Calculated properties

When Ru diffusion along the coincidence interface of Rh(111) with Ta-terminated WC-type TaN(0001) (commensurate 16:13 interface supercell, rotated 13.9°, TaN strained 1.5%/1.5%) is calculated with DFT (PBEsol) (remark: the same calculation in r2SCAN missed its lab check; an idealized interface), the migration barrier of the pair of substitutional Ru and a vacancy on Rh sites (along [-101]) is 1.89 eV and the migration barrier of the pair of substitutional Ru and a vacancy on Rh sites (along [1-21]) is 1.89 eV.